Task: estimate the MACE-MPA-0 (machine-learned potential) result for a Si_{Pt}⁰ center (10-fold site) in Ca2Pt6Si3 in P31m (33-atom supercell, referenced to the pure elements).
Answer: ΔEf 0.33 eV

Task: estimate the r²SCAN+SOC result for a neutral H interstitial in Pd3AgCu2 in P4/mmm (24-atom cell, from the pure elements).
Answer: ΔEf -0.10 eV

Task: estimate the HSE06 result for an O_{i}⁰ center in HfNb2B4 in Immm (35-atom supercell, referenced to the pure elements) (remark: doubtful: it includes the strain energy of another functional's geometry).
Answer: ΔEf 0.25 eV

Task: estimate the PET-OMAD-S (machine-learned potential) result for a V_{Ca}⁰ center in CaY3Ag4 in P4/mmm (32-atom supercell, referenced to the pure elements).
Answer: ΔEf 2.13 eV

Q: What does r²SCAN+rVV10 give for a Se_{Cu}⁰ center (site 2 of 3) in Cu6MnWSe8 in P-4m2 (32-atom supercell, referenced to the pure elements) (remark: doubtful: it includes the strain energy of another functional's geometry)?
A: The ΔEf is 1.60 eV.

Q: What does r²SCAN+rVV10 give for a V_{Co}⁰ center in Ru2RhCoAl4 in R-3m (32-atom supercell, referenced to the pure elements) (remark: doubtful: it includes the strain energy of another functional's geometry)?
A: The ΔEf is 1.88 eV.

Task: estimate the PET-MAD-S 1.6 (machine-learned potential) result for a V_{Ag}⁰ center (site 3 of 3) in ordered BaAg2Sn0.5Ge1.5 in P-4m2 (40-atom supercell, referenced to the pure elements).
Answer: ΔEf 0.33 eV

Q: What does MACE-MPA-0 (machine-learned potential) give for a V_{Pd}⁰ center (14-fold site) in Pd5Cu5B2 in F-43m (24-atom supercell, referenced to the pure elements)?
A: The ΔEf is 2.05 eV.

Task: estimate the BEEF-vdW result for a V_{La}⁰ center (14-fold site) in La4Sn2O in P2_1/m (28-atom supercell, referenced to the pure elements) (remark: doubtful: it includes the strain energy of another functional's geometry).
Answer: ΔEf 2.13 eV

Task: estimate the optB88-vdW result for a V_{In}⁰ center in InAlBSb3 in Imm2 (30-atom supercell, referenced to the pure elements) (remark: doubtful: it includes the strain energy of another functional's geometry).
Answer: ΔEf 0.08 eV

Task: estimate the r²SCAN+D3(BJ)-ATM result for a V_{Sr}⁰ center (3-fold site) in Sr5Pd2Sn in Fmmm (32-atom supercell, referenced to the pure elements).
Answer: ΔEf 1.53 eV

Task: estimate the PBEsol result for a F_{i}⁰ center in CsClF6 in R-3 (24-atom supercell, referenced to the pure elements).
Answer: ΔEf 0.85 eV

Q: What does PBEsol give for a neutral Mg-on-Au antisite in Mg2AuGaSe4 in I-42m (32-atom cell, from the pure elements)?
A: The ΔEf is -1.38 eV.

Task: estimate the r2SCAN result for a H_{i}⁰ center in PtPbAsO6 in P312 (27-atom supercell, referenced to the pure elements).
Answer: ΔEf -1.24 eV

Task: estimate the r²SCAN+SOC result for a neutral Ti vacancy (site 2 of 2) in Ti3TaNb2Ru6 in P-3m1 (36-atom cell, from the pure elements).
Answer: ΔEf 1.80 eV

Task: estimate the LDA result for a neutral F vacancy in PdF3 in R-3c (32-atom cell, Pd-rich) (remark: doubtful: it includes the strain energy of another functional's geometry).
Answer: ΔEf 1.03 eV